Relaxed structures from a DFT study of the reaction CH3* + H* → CH4(g) (recombinative desorption) at two neighbouring rebonded atoms at a step's foot (Ge-CH3 and Ge-H) on otherwise clean Si(001)-2×1 with rebonded SB steps

They can include metastable forms and reference structures, such as a clean host or a free molecule. Learned potentials proposed many of the starting structures, and made any amorphous part.

A slab (CGe2H68Si202), relaxed in r2SCAN+rVV10 with the first 128 atoms held:
273
Lattice="15.3748 0 0 0 30.7495 0 0 0 22.5" pbc="T T F"
H 1.922 0.789 6
H 5.766 0.789 6
H 9.609 0.789 6
H 13.453 0.789 6
H 1.922 3.055 6
H 5.766 3.055 6
H 9.609 3.055 6
H 13.453 3.055 6
H 1.922 4.633 6
H 5.766 4.633 6
H 9.609 4.633 6
H 13.453 4.633 6
H 1.922 6.899 6
H 5.766 6.899 6
H 9.609 6.899 6
H 13.453 6.899 6
H 1.922 8.476 6
H 5.766 8.476 6
H 9.609 8.476 6
H 13.453 8.476 6
H 1.922 10.742 6
H 5.766 10.742 6
H 9.609 10.742 6
H 13.453 10.742 6
H 1.922 12.32 6
H 5.766 12.32 6
H 9.609 12.32 6
H 13.453 12.32 6
H 1.922 14.586 6
H 5.766 14.586 6
H 9.609 14.586 6
H 13.453 14.586 6
H 1.922 16.164 6
H 5.766 16.164 6
H 9.609 16.164 6
H 13.453 16.164 6
H 1.922 18.43 6
H 5.766 18.43 6
H 9.609 18.43 6
H 13.453 18.43 6
H 1.922 20.007 6
H 5.766 20.007 6
H 9.609 20.007 6
H 13.453 20.007 6
H 1.922 22.273 6
H 5.766 22.273 6
H 9.609 22.273 6
H 13.453 22.273 6
H 1.922 23.851 6
H 5.766 23.851 6
H 9.609 23.851 6
H 13.453 23.851 6
H 1.922 26.117 6
H 5.766 26.117 6
H 9.609 26.117 6
H 13.453 26.117 6
H 1.922 27.695 6
H 5.766 27.695 6
H 9.609 27.695 6
H 13.453 27.695 6
H 1.922 29.961 6
H 5.766 29.961 6
H 9.609 29.961 6
H 13.453 29.961 6
Si 1.922 1.922 6.968
Si 5.766 1.922 6.968
Si 9.609 1.922 6.968
Si 13.453 1.922 6.968
Si 1.922 5.766 6.968
Si 5.766 5.766 6.968
Si 9.609 5.766 6.968
Si 13.453 5.766 6.968
Si 1.922 9.609 6.968
Si 5.766 9.609 6.968
Si 9.609 9.609 6.968
Si 13.453 9.609 6.968
Si 1.922 13.453 6.968
Si 5.766 13.453 6.968
Si 9.609 13.453 6.968
Si 13.453 13.453 6.968
Si 1.922 17.297 6.968
Si 5.766 17.297 6.968
Si 9.609 17.297 6.968
Si 13.453 17.297 6.968
Si 1.922 21.14 6.968
Si 5.766 21.14 6.968
Si 9.609 21.14 6.968
Si 13.453 21.14 6.968
Si 1.922 24.984 6.968
Si 5.766 24.984 6.968
Si 9.609 24.984 6.968
Si 13.453 24.984 6.968
Si 1.922 28.828 6.968
Si 5.766 28.828 6.968
Si 9.609 28.828 6.968
Si 13.453 28.828 6.968
Si 0 1.922 8.327
Si 3.844 1.922 8.327
Si 7.687 1.922 8.327
Si 11.531 1.922 8.327
Si 0 5.766 8.327
Si 3.844 5.766 8.327
Si 7.687 5.766 8.327
Si 11.531 5.766 8.327
Si 0 9.609 8.327
Si 3.844 9.609 8.327
Si 7.687 9.609 8.327
Si 11.531 9.609 8.327
Si 0 13.453 8.327
Si 3.844 13.453 8.327
Si 7.687 13.453 8.327
Si 11.531 13.453 8.327
Si 0 17.297 8.327
Si 3.844 17.297 8.327
Si 7.687 17.297 8.327
Si 11.531 17.297 8.327
Si 0 21.14 8.327
Si 3.844 21.14 8.327
Si 7.687 21.14 8.327
Si 11.531 21.14 8.327
Si 0 24.984 8.327
Si 3.844 24.984 8.327
Si 7.687 24.984 8.327
Si 11.531 24.984 8.327
Si 0 28.828 8.327
Si 3.844 28.828 8.327
Si 7.687 28.828 8.327
Si 11.531 28.828 8.327
Si -0.001 3.834 9.616
Si 7.686 3.833 9.615
Si 3.843 3.854 9.615
Si 11.529 3.853 9.615
Si 0.001 11.53 9.625
Si 3.867 11.516 9.622
Si 7.658 11.522 9.609
Si 11.53 11.525 9.617
Si 0.015 26.908 9.618
Si 3.893 26.923 9.619
Si 7.703 26.906 9.619
Si 11.581 26.922 9.618
Si 3.863 15.373 9.679
Si 7.665 15.372 9.678
Si 11.549 15.377 9.672
Si 15.348 15.377 9.671
Si 3.873 19.221 9.714
Si 7.661 19.219 9.71
Si 11.566 19.218 9.716
Si 15.341 19.217 9.713
Si 3.849 23.061 9.673
Si 7.645 23.065 9.667
Si 11.535 23.06 9.676
Si 15.337 23.063 9.671
Si 0.008 7.704 9.795
Si 3.847 7.709 9.782
Si 7.686 7.704 9.798
Si 11.533 7.708 9.778
Si 3.841 30.736 9.792
Si 7.686 30.723 9.783
Si 11.529 30.736 9.792
Si 15.373 30.724 9.783
Si 1.922 3.842 10.938
Si 5.765 3.843 10.94
Si 9.608 3.836 10.939
Si 13.451 3.842 10.938
Si 1.936 11.494 10.917
Si 9.586 11.46 10.872
Si 13.455 11.58 10.943
Si 1.957 26.946 10.887
Si 9.647 26.936 10.887
Si 5.766 11.547 10.959
Si 9.612 15.346 10.972
Si 1.913 15.357 10.967
Si 1.917 19.219 11.011
Si 9.611 19.215 11.011
Si 1.903 23.08 10.963
Si 9.581 23.076 10.959
Si 5.805 26.868 10.972
Si 13.493 26.866 10.97
Si 5.763 15.388 11.088
Si 13.447 15.426 11.078
Si 5.744 23.032 11.078
Si 13.434 23.024 11.08
Si 1.932 7.734 11.235
Si 9.624 7.719 11.225
Si 13.453 7.738 11.219
Si 5.757 7.759 11.233
Si 5.771 19.227 11.177
Si 13.457 19.216 11.194
Si 1.912 30.701 11.227
Si 5.768 30.687 11.226
Si 9.601 30.697 11.226
Si 13.456 30.685 11.225
Si 1.937 13.398 12.227
Si 9.6 13.358 12.186
Si 1.929 25.05 12.204
Si 9.613 25.041 12.208
Si 13.429 13.46 12.34
Si 1.907 17.268 12.315
Si 9.619 17.261 12.321
Si 1.903 21.171 12.312
Si 9.589 21.168 12.308
Si 5.76 13.42 12.366
Si 5.738 24.987 12.361
Si 13.426 24.983 12.355
Si 1.815 2.008 12.455
Si 5.868 2 12.454
Si 9.501 2.003 12.458
Si 13.554 2 12.452
Si 2.034 5.674 12.459
Si 5.66 5.688 12.452
Si 9.719 5.667 12.457
Si 13.347 5.68 12.458
Si 5.677 9.83 12.529
Si 9.625 9.787 12.494
Si 13.457 9.821 12.507
Si 5.765 17.258 12.536
Si 2.001 28.644 12.538
Si 9.692 28.64 12.537
Si 2.045 9.778 12.581
Si 13.45 17.258 12.583
Si 5.778 21.189 12.558
Si 13.462 21.181 12.562
Si 5.661 28.628 12.553
Si 13.35 28.625 12.552
Si 3.844 2.899 13.193
Si 11.529 2.895 13.193
Si 0.002 4.785 13.188
Si 7.684 4.782 13.185
Si 7.684 27.734 13.339
Si 15.37 27.733 13.347
Si 0.063 10.722 13.383
Si 3.82 12.914 13.625
Si 7.722 12.992 13.601
Si 11.462 13.141 13.59
Si 0.033 13.168 13.576
Si 0.039 25.278 13.572
Si 7.728 25.289 13.576
Si 3.804 25.507 13.615
Si 11.494 25.485 13.615
Ge 7.683 10.452 13.766
Ge 11.528 10.612 13.764
Si 0.108 17.107 13.835
Si 3.749 17.125 13.799
Si 11.42 17.129 13.849
Si 7.779 17.173 13.805
Si 0.107 21.336 13.837
Si 3.745 21.315 13.796
Si 11.423 21.261 13.787
Si 7.79 21.422 13.838
Si 7.683 2.554 13.902
Si 15.37 2.556 13.899
Si 3.85 5.127 13.906
Si 11.533 5.124 13.909
Si 3.859 10.423 13.982
Si 3.814 27.998 13.988
Si 11.503 27.984 13.984
Si 2.899 14.934 14.401
Si 8.651 15.006 14.44
Si 2.875 23.496 14.408
Si 10.583 23.467 14.415
Si 2.919 19.22 14.546
Si 8.567 19.291 14.551
Si 0.698 19.22 14.806
Si 10.789 19.218 14.843
Si 0.67 15.028 15.007
Si 10.871 15.045 14.973
Si 0.652 23.416 15.024
Si 8.354 23.457 15.064
H 11.542 10.059 15.199
H 7.734 8.737 15.634
C 7.719 9.827 15.628
H 6.827 10.176 16.148
H 8.608 10.203 16.133

A slab (CGe2H68Si202), relaxed in r2SCAN+rVV10 with the first 128 atoms held:
273
Lattice="15.3748 0 0 0 30.7495 0 0 0 22.5" pbc="T T F"
H 1.922 0.789 6
H 5.766 0.789 6
H 9.609 0.789 6
H 13.453 0.789 6
H 1.922 3.055 6
H 5.766 3.055 6
H 9.609 3.055 6
H 13.453 3.055 6
H 1.922 4.633 6
H 5.766 4.633 6
H 9.609 4.633 6
H 13.453 4.633 6
H 1.922 6.899 6
H 5.766 6.899 6
H 9.609 6.899 6
H 13.453 6.899 6
H 1.922 8.476 6
H 5.766 8.476 6
H 9.609 8.476 6
H 13.453 8.476 6
H 1.922 10.742 6
H 5.766 10.742 6
H 9.609 10.742 6
H 13.453 10.742 6
H 1.922 12.32 6
H 5.766 12.32 6
H 9.609 12.32 6
H 13.453 12.32 6
H 1.922 14.586 6
H 5.766 14.586 6
H 9.609 14.586 6
H 13.453 14.586 6
H 1.922 16.164 6
H 5.766 16.164 6
H 9.609 16.164 6
H 13.453 16.164 6
H 1.922 18.43 6
H 5.766 18.43 6
H 9.609 18.43 6
H 13.453 18.43 6
H 1.922 20.007 6
H 5.766 20.007 6
H 9.609 20.007 6
H 13.453 20.007 6
H 1.922 22.273 6
H 5.766 22.273 6
H 9.609 22.273 6
H 13.453 22.273 6
H 1.922 23.851 6
H 5.766 23.851 6
H 9.609 23.851 6
H 13.453 23.851 6
H 1.922 26.117 6
H 5.766 26.117 6
H 9.609 26.117 6
H 13.453 26.117 6
H 1.922 27.695 6
H 5.766 27.695 6
H 9.609 27.695 6
H 13.453 27.695 6
H 1.922 29.961 6
H 5.766 29.961 6
H 9.609 29.961 6
H 13.453 29.961 6
Si 1.922 1.922 6.968
Si 5.766 1.922 6.968
Si 9.609 1.922 6.968
Si 13.453 1.922 6.968
Si 1.922 5.766 6.968
Si 5.766 5.766 6.968
Si 9.609 5.766 6.968
Si 13.453 5.766 6.968
Si 1.922 9.609 6.968
Si 5.766 9.609 6.968
Si 9.609 9.609 6.968
Si 13.453 9.609 6.968
Si 1.922 13.453 6.968
Si 5.766 13.453 6.968
Si 9.609 13.453 6.968
Si 13.453 13.453 6.968
Si 1.922 17.297 6.968
Si 5.766 17.297 6.968
Si 9.609 17.297 6.968
Si 13.453 17.297 6.968
Si 1.922 21.14 6.968
Si 5.766 21.14 6.968
Si 9.609 21.14 6.968
Si 13.453 21.14 6.968
Si 1.922 24.984 6.968
Si 5.766 24.984 6.968
Si 9.609 24.984 6.968
Si 13.453 24.984 6.968
Si 1.922 28.828 6.968
Si 5.766 28.828 6.968
Si 9.609 28.828 6.968
Si 13.453 28.828 6.968
Si 0 1.922 8.327
Si 3.844 1.922 8.327
Si 7.687 1.922 8.327
Si 11.531 1.922 8.327
Si 0 5.766 8.327
Si 3.844 5.766 8.327
Si 7.687 5.766 8.327
Si 11.531 5.766 8.327
Si 0 9.609 8.327
Si 3.844 9.609 8.327
Si 7.687 9.609 8.327
Si 11.531 9.609 8.327
Si 0 13.453 8.327
Si 3.844 13.453 8.327
Si 7.687 13.453 8.327
Si 11.531 13.453 8.327
Si 0 17.297 8.327
Si 3.844 17.297 8.327
Si 7.687 17.297 8.327
Si 11.531 17.297 8.327
Si 0 21.14 8.327
Si 3.844 21.14 8.327
Si 7.687 21.14 8.327
Si 11.531 21.14 8.327
Si 0 24.984 8.327
Si 3.844 24.984 8.327
Si 7.687 24.984 8.327
Si 11.531 24.984 8.327
Si 0 28.828 8.327
Si 3.844 28.828 8.327
Si 7.687 28.828 8.327
Si 11.531 28.828 8.327
Si 3.844 3.834 9.616
Si 11.532 3.833 9.616
Si 0 3.854 9.615
Si 7.688 3.853 9.615
Si 3.845 11.53 9.624
Si 7.688 11.525 9.616
Si 11.559 11.522 9.609
Si 15.353 11.516 9.622
Si 3.829 26.907 9.617
Si 7.638 26.922 9.617
Si 11.516 26.906 9.618
Si 15.326 26.923 9.619
Si 3.871 15.378 9.672
Si 7.67 15.378 9.672
Si 11.553 15.372 9.677
Si 15.355 15.372 9.679
Si 3.878 19.217 9.713
Si 7.653 19.218 9.717
Si 11.557 19.219 9.71
Si 15.346 19.221 9.714
Si 3.882 23.063 9.671
Si 7.684 23.06 9.676
Si 11.574 23.065 9.666
Si 15.369 23.062 9.674
Si 3.836 7.703 9.793
Si 7.686 7.708 9.778
Si 11.532 7.703 9.797
Si 15.372 7.709 9.782
Si 0.002 30.737 9.793
Si 3.846 30.724 9.783
Si 7.689 30.736 9.792
Si 11.532 30.724 9.783
Si 1.922 3.843 10.938
Si 5.767 3.842 10.938
Si 9.609 3.837 10.938
Si 13.453 3.844 10.941
Si 1.911 11.495 10.916
Si 9.63 11.457 10.871
Si 5.766 11.579 10.944
Si 1.888 26.945 10.885
Si 9.572 26.934 10.886
Si 13.453 11.546 10.957
Si 9.607 15.345 10.972
Si 1.931 15.357 10.966
Si 1.928 19.22 11.011
Si 9.608 19.215 11.013
Si 1.941 23.08 10.964
Si 9.639 23.075 10.958
Si 5.726 26.865 10.969
Si 13.413 26.867 10.971
Si 5.772 15.426 11.08
Si 13.454 15.388 11.088
Si 5.786 23.023 11.08
Si 13.474 23.031 11.077
Si 1.912 7.734 11.233
Si 5.765 7.739 11.218
Si 9.595 7.719 11.224
Si 13.461 7.757 11.232
Si 5.761 19.217 11.194
Si 13.447 19.227 11.176
Si 1.932 30.703 11.227
Si 5.762 30.687 11.226
Si 9.617 30.699 11.227
Si 13.449 30.688 11.226
Si 1.907 13.398 12.228
Si 9.614 13.356 12.185
Si 9.607 25.04 12.208
Si 1.914 25.05 12.205
Si 5.793 13.46 12.341
Si 1.936 17.268 12.313
Si 9.601 17.259 12.321
Si 1.942 21.171 12.313
Si 9.631 21.168 12.307
Si 13.46 13.419 12.365
Si 5.791 24.982 12.355
Si 13.478 24.987 12.36
Si 2.027 2.01 12.456
Si 5.662 2.002 12.456
Si 9.716 2.005 12.459
Si 13.349 2.001 12.456
Si 1.809 5.676 12.458
Si 5.872 5.681 12.456
Si 9.497 5.668 12.456
Si 13.557 5.688 12.453
Si 5.768 9.82 12.509
Si 9.58 9.786 12.493
Si 13.548 9.828 12.527
Si 13.453 17.26 12.535
Si 1.843 28.645 12.535
Si 9.526 28.639 12.534
Si 1.8 9.777 12.578
Si 5.769 17.261 12.583
Si 5.758 21.182 12.564
Si 13.439 21.19 12.558
Si 5.869 28.624 12.55
Si 13.557 28.628 12.551
Si 7.687 2.9 13.195
Si 15.373 2.902 13.192
Si 3.841 4.791 13.189
Si 11.532 4.788 13.189
Si 3.848 27.732 13.343
Si 11.534 27.733 13.336
Si 3.782 10.718 13.378
Si 0.023 12.915 13.626
Si 11.492 12.999 13.595
Si 7.755 13.127 13.593
Si 3.813 13.165 13.574
Si 3.804 25.278 13.571
Si 11.491 25.292 13.577
Si 0.037 25.507 13.614
Si 7.724 25.481 13.615
Ge 11.536 10.47 13.73
Ge 7.69 10.593 13.801
Si 0.094 17.128 13.797
Si 3.736 17.114 13.834
Si 7.8 17.145 13.848
Si 11.44 17.179 13.806
Si 0.098 21.319 13.794
Si 3.737 21.336 13.838
Si 7.799 21.26 13.788
Si 11.429 21.428 13.839
Si 3.845 2.564 13.9
Si 11.534 2.559 13.901
Si 7.684 5.13 13.913
Si 15.368 5.13 13.906
Si 15.36 10.423 13.981
Si 0.03 27.998 13.982
Si 7.717 27.98 13.979
Si 0.939 14.935 14.401
Si 10.573 15.015 14.446
Si 0.967 23.498 14.407
Si 8.636 23.465 14.418
Si 0.927 19.224 14.542
Si 10.643 19.301 14.539
Si 3.148 19.224 14.815
Si 8.352 15.05 14.944
Si 8.424 19.226 14.869
Si 3.172 15.03 14.994
Si 3.191 23.417 15.026
Si 10.867 23.461 15.072
H 11.508 10 15.194
H 7.668 8.802 15.613
C 7.687 9.892 15.637
H 8.586 10.227 16.153
H 6.809 10.26 16.167

A slab (Ge2H64Si202), relaxed in r2SCAN+rVV10 with the first 128 atoms held:
268
Lattice="15.3748 0 0 0 30.7495 0 0 0 22.5" pbc="T T F"
H 1.922 0.789 6
H 5.766 0.789 6
H 9.609 0.789 6
H 13.453 0.789 6
H 1.922 3.055 6
H 5.766 3.055 6
H 9.609 3.055 6
H 13.453 3.055 6
H 1.922 4.633 6
H 5.766 4.633 6
H 9.609 4.633 6
H 13.453 4.633 6
H 1.922 6.899 6
H 5.766 6.899 6
H 9.609 6.899 6
H 13.453 6.899 6
H 1.922 8.476 6
H 5.766 8.476 6
H 9.609 8.476 6
H 13.453 8.476 6
H 1.922 10.742 6
H 5.766 10.742 6
H 9.609 10.742 6
H 13.453 10.742 6
H 1.922 12.32 6
H 5.766 12.32 6
H 9.609 12.32 6
H 13.453 12.32 6
H 1.922 14.586 6
H 5.766 14.586 6
H 9.609 14.586 6
H 13.453 14.586 6
H 1.922 16.164 6
H 5.766 16.164 6
H 9.609 16.164 6
H 13.453 16.164 6
H 1.922 18.43 6
H 5.766 18.43 6
H 9.609 18.43 6
H 13.453 18.43 6
H 1.922 20.007 6
H 5.766 20.007 6
H 9.609 20.007 6
H 13.453 20.007 6
H 1.922 22.273 6
H 5.766 22.273 6
H 9.609 22.273 6
H 13.453 22.273 6
H 1.922 23.851 6
H 5.766 23.851 6
H 9.609 23.851 6
H 13.453 23.851 6
H 1.922 26.117 6
H 5.766 26.117 6
H 9.609 26.117 6
H 13.453 26.117 6
H 1.922 27.695 6
H 5.766 27.695 6
H 9.609 27.695 6
H 13.453 27.695 6
H 1.922 29.961 6
H 5.766 29.961 6
H 9.609 29.961 6
H 13.453 29.961 6
Si 1.922 1.922 6.968
Si 5.766 1.922 6.968
Si 9.609 1.922 6.968
Si 13.453 1.922 6.968
Si 1.922 5.766 6.968
Si 5.766 5.766 6.968
Si 9.609 5.766 6.968
Si 13.453 5.766 6.968
Si 1.922 9.609 6.968
Si 5.766 9.609 6.968
Si 9.609 9.609 6.968
Si 13.453 9.609 6.968
Si 1.922 13.453 6.968
Si 5.766 13.453 6.968
Si 9.609 13.453 6.968
Si 13.453 13.453 6.968
Si 1.922 17.297 6.968
Si 5.766 17.297 6.968
Si 9.609 17.297 6.968
Si 13.453 17.297 6.968
Si 1.922 21.14 6.968
Si 5.766 21.14 6.968
Si 9.609 21.14 6.968
Si 13.453 21.14 6.968
Si 1.922 24.984 6.968
Si 5.766 24.984 6.968
Si 9.609 24.984 6.968
Si 13.453 24.984 6.968
Si 1.922 28.828 6.968
Si 5.766 28.828 6.968
Si 9.609 28.828 6.968
Si 13.453 28.828 6.968
Si 0 1.922 8.327
Si 3.844 1.922 8.327
Si 7.687 1.922 8.327
Si 11.531 1.922 8.327
Si 0 5.766 8.327
Si 3.844 5.766 8.327
Si 7.687 5.766 8.327
Si 11.531 5.766 8.327
Si 0 9.609 8.327
Si 3.844 9.609 8.327
Si 7.687 9.609 8.327
Si 11.531 9.609 8.327
Si 0 13.453 8.327
Si 3.844 13.453 8.327
Si 7.687 13.453 8.327
Si 11.531 13.453 8.327
Si 0 17.297 8.327
Si 3.844 17.297 8.327
Si 7.687 17.297 8.327
Si 11.531 17.297 8.327
Si 0 21.14 8.327
Si 3.844 21.14 8.327
Si 7.687 21.14 8.327
Si 11.531 21.14 8.327
Si 0 24.984 8.327
Si 3.844 24.984 8.327
Si 7.687 24.984 8.327
Si 11.531 24.984 8.327
Si 0 28.828 8.327
Si 3.844 28.828 8.327
Si 7.687 28.828 8.327
Si 11.531 28.828 8.327
Si 0.011 3.847 9.617
Si 3.845 3.832 9.618
Si 7.68 3.847 9.617
Si 11.533 3.842 9.62
Si 3.84 11.531 9.624
Si 7.644 11.517 9.618
Si 11.514 11.529 9.624
Si 15.325 11.514 9.625
Si 3.831 26.908 9.617
Si 7.638 26.922 9.618
Si 11.517 26.907 9.619
Si 15.328 26.922 9.618
Si 3.883 15.377 9.673
Si 7.681 15.379 9.675
Si 11.572 15.373 9.669
Si 15.371 15.377 9.673
Si 3.871 19.219 9.708
Si 7.647 19.219 9.713
Si 11.56 19.219 9.709
Si 15.343 19.219 9.717
Si 3.884 23.061 9.673
Si 7.682 23.06 9.674
Si 11.576 23.065 9.666
Si 15.372 23.061 9.673
Si 0 7.706 9.784
Si 3.844 7.705 9.789
Si 7.694 7.707 9.784
Si 11.536 7.708 9.796
Si 0.013 30.736 9.786
Si 3.846 30.727 9.787
Si 7.681 30.735 9.786
Si 11.534 30.728 9.779
Si 1.929 3.847 10.946
Si 5.762 3.848 10.947
Si 9.604 3.902 10.933
Si 13.462 3.905 10.933
Si 1.892 11.491 10.889
Si 9.572 11.498 10.896
Si 1.89 26.946 10.886
Si 9.573 26.927 10.886
Si 5.742 11.575 10.979
Si 13.41 11.572 10.983
Si 1.941 15.358 10.965
Si 9.633 15.362 10.958
Si 1.925 19.218 11.012
Si 9.605 19.221 10.999
Si 1.942 23.08 10.965
Si 9.638 23.073 10.952
Si 5.728 26.863 10.971
Si 13.416 26.864 10.971
Si 5.787 15.421 11.085
Si 13.476 15.41 11.078
Si 5.788 23.02 11.085
Si 13.477 23.029 11.077
Si 1.922 7.739 11.222
Si 9.612 7.722 11.23
Si 13.465 7.735 11.235
Si 5.767 7.757 11.217
Si 5.753 19.221 11.183
Si 13.446 19.221 11.185
Si 1.933 30.707 11.236
Si 5.764 30.692 11.235
Si 9.613 30.677 11.209
Si 13.456 30.666 11.209
Si 1.915 13.388 12.203
Si 9.592 13.396 12.211
Si 9.603 25.034 12.209
Si 1.917 25.05 12.203
Si 1.943 17.267 12.317
Si 9.626 17.271 12.301
Si 1.944 21.17 12.314
Si 9.63 21.171 12.299
Si 9.598 1.996 12.418
Si 13.471 1.991 12.415
Si 5.803 13.465 12.363
Si 13.478 13.461 12.371
Si 5.793 24.981 12.358
Si 13.485 24.983 12.362
Si 2.045 2.015 12.475
Si 5.649 2.008 12.473
Si 1.823 5.689 12.457
Si 5.864 5.7 12.451
Si 9.592 5.669 12.472
Si 13.477 5.675 12.474
Si 1.832 9.789 12.544
Si 5.861 9.808 12.55
Si 9.501 9.781 12.52
Si 13.601 9.8 12.543
Si 1.843 28.644 12.538
Si 9.526 28.628 12.542
Si 5.764 17.269 12.569
Si 13.446 17.256 12.556
Si 5.764 21.175 12.568
Si 13.445 21.187 12.557
Si 5.869 28.623 12.552
Si 13.561 28.618 12.557
Si 0.056 2.989 13.19
Si 7.635 2.991 13.187
Si 11.537 3.056 13.166
Si 3.847 4.797 13.19
Si 3.841 10.701 13.327
Si 3.849 27.729 13.346
Si 11.537 27.724 13.346
Ge 11.539 10.681 13.417
Si 0.041 12.932 13.617
Si 7.733 13.024 13.647
Si 3.807 13.16 13.566
Si 11.476 13.233 13.583
Si 3.805 25.276 13.573
Si 11.491 25.273 13.573
Si 0.044 25.504 13.616
Si 7.728 25.466 13.62
Si 11.534 5.249 13.794
Si 0.099 17.122 13.802
Si 3.742 17.1 13.839
Si 11.427 17.082 13.825
Si 7.805 17.246 13.806
Si 7.809 21.232 13.796
Si 0.102 21.312 13.798
Si 3.741 21.333 13.838
Si 11.427 21.392 13.825
Si 3.848 2.569 13.924
Si 7.708 5.198 13.868
Si 15.355 5.195 13.875
Si 0.036 10.441 13.992
Si 0.034 27.994 13.991
Si 7.712 27.971 13.981
Ge 7.711 10.431 14.115
Si 0.972 14.942 14.409
Si 8.632 15.055 14.433
Si 8.629 23.441 14.426
Si 0.975 23.491 14.406
Si 0.929 19.216 14.547
Si 10.667 19.24 14.553
Si 3.151 19.217 14.802
Si 3.195 15.019 15.024
Si 8.45 19.241 14.959
Si 3.196 23.414 15.025
Si 10.857 15.061 15.058
Si 10.859 23.431 15.051
